First-principles data

Crystal, Space group, Functional, Remark, Result
Cu4Te4Ti, I-42m, HSE06, -, density ρ 6.162 g cm⁻³; average nearest-neighbor distance 2.580 Å; lattice parameter along the a axis 6.006 Å; unit-cell edge length c 12.14 Å; average distance from Te to its 5 nearest neighbors 2.615 Å
Ba2KOP, P4/mmm, HSE06, -, density ρ 4.285 g cm⁻³; average nearest-neighbor distance 2.790 Å; lattice parameter along the a axis 5.268 Å; unit-cell edge length c 5.037 Å; P-site bond length averaged over the 12 nearest neighbours 3.671 Å
ordered Zr1.5Ti0.5PbO2, Amm2, r2SCAN, -, density ρ 8.195 g cm⁻³; average nearest-neighbor distance 2.343 Å; lattice parameter along the a axis 5.160 Å; b-axis length 5.158 Å; unit-cell edge length c 12.18 Å; average distance from Zr to its 4 nearest neighbors 2.135 Å
Al5As3Sb2, Imm2, r2SCAN, -, density ρ 3.952 g cm⁻³; average nearest-neighbor distance 2.499 Å; lattice parameter along the a axis 4.156 Å; unit-cell edge length c 5.855 Å; Al-site bond length averaged over the 4 nearest neighbours 2.547 Å
AsB5P3Sb, R3m, r2SCAN, -, density ρ 4.285 g cm⁻³; average nearest-neighbor distance 2.000 Å; lattice parameter along the a axis 3.350 Å; unit-cell edge length c 41.10 Å; B-site bond length averaged over the 4 nearest neighbours 2.054 Å
ordered Sr0.5Ca0.5IBr, P-1, r2SCAN, -, density ρ 4.109 g cm⁻³; average nearest-neighbor distance 3.090 Å; lattice parameter along the a axis 7.678 Å; b-axis length 7.681 Å; unit-cell edge length c 8.214 Å; I-site bond length averaged over the 3 nearest neighbours 3.238 Å
ordered CsBeBr1.5Cl1.5, P1, r2SCAN, -, density ρ 3.281 g cm⁻³; average nearest-neighbor distance 2.391 Å; lattice parameter along the a axis 5.856 Å; b-axis length 7.466 Å; unit-cell edge length c 7.487 Å; ⟨dNN⟩ for Cl 2.037 Å
Au2CdS4Si, I-42m, HSE06, -, density ρ 6.262 g cm⁻³; average nearest-neighbor distance 2.290 Å; lattice parameter along the a axis 5.604 Å; unit-cell edge length c 11.19 Å; average distance from Au to its 4 nearest neighbors 2.513 Å
LaZr3, Cmmm, PBEsol, -, density ρ 7.097 g cm⁻³; average nearest-neighbor distance 3.185 Å; lattice parameter along the a axis 6.370 Å; b-axis length 9.434 Å; unit-cell edge length c 3.213 Å; Zr-site bond length averaged over the 12 nearest neighbours 3.245 Å
ordered Zn0.25Hg0.75Se0.5Te0.5, Cmm2, PBEsol, -, density ρ 7.514 g cm⁻³; average nearest-neighbor distance 2.594 Å; lattice parameter along the a axis 8.744 Å; b-axis length 8.823 Å; unit-cell edge length c 6.189 Å; Zn-site bond length averaged over the 4 nearest neighbours 2.554 Å
Ca3S2BrCl, Cm, PBEsol, -, density ρ 2.671 g cm⁻³; average nearest-neighbor distance 2.780 Å; lattice parameter along the a axis 13.36 Å; b-axis length 3.968 Å; unit-cell edge length c 7.160 Å; angle between the a and c axes of the conventional cell 100.9 °
B2MgSe4, I4/m, r2SCAN, -, density ρ 4.152 g cm⁻³; average nearest-neighbor distance 2.161 Å; lattice parameter along the a axis 7.228 Å; unit-cell edge length c 5.539 Å; average distance from Se to its 2 nearest neighbors 2.072 Å
ordered Zr0.5Ti0.5N, P4/mmm, r2SCAN, -, density ρ 6.350 g cm⁻³; average nearest-neighbor distance 2.212 Å; lattice parameter along the a axis 3.143 Å; unit-cell edge length c 4.424 Å; shortest Ti–X distance (X any atom) 2.212 Å
ordered CdCl1.5Br0.5, Pmm2, r2SCAN+D3(BJ), -, density ρ 4.311 g cm⁻³; average nearest-neighbor distance 2.612 Å; lattice parameter along the a axis 3.901 Å; b-axis length 5.309 Å; Cd-site bond length averaged over the 4 nearest neighbours 2.642 Å
RuB (ruthenium monoboride), Immm, r2SCAN, -, density ρ 9.039 g cm⁻³; average nearest-neighbor distance 1.968 Å; lattice parameter along the a axis 2.918 Å; b-axis length 4.938 Å; unit-cell edge length c 5.707 Å; shortest Ru–X distance (X any atom) 2.128 Å
B2BiFeO6, R-3, HSE06, not the ground state, density ρ 5.870 g cm⁻³; average nearest-neighbor distance 1.540 Å; lattice parameter along the a axis 4.858 Å; unit-cell edge length c 15.88 Å; Bi-site bond length averaged over the 6 nearest neighbours 2.389 Å